Calculated properties

monoclinic C<sub>2</sub>NO<sub>3</sub>Y<sub>6</sub> [C2/m, no. 12], at 4 gigapascals by SevenNet-0 (machine-learned potential) => lowest optical phonon at the zone centre (negative if imaginary) 115.8 cm⁻¹
monoclinic intermetallic TaNbWAg<sub>3</sub> [Pm, no. 6] by SG4 => formation energy 0.41 eV per atom
cubic Cs<sub>2</sub>AgRhF<sub>6</sub> (cesium silver rhodium fluoride) [Fm-3m, no. 225] by PET-MAD-S 1.6+D3(BJ) (machine-learned potential) => lowest optical phonon at the zone centre (negative if imaginary) 71.44 cm⁻¹
CdAl4As4S [R3m], +1% biaxial strain in the (10-10) plane, other dimensions held by DFT (PBEsol) => mean distance to the nearest neighbour 2.441 Å, shortest distance from Cd to its first shell of neighbours 2.568 Å, longest distance from Cd to its first shell of neighbours 2.588 Å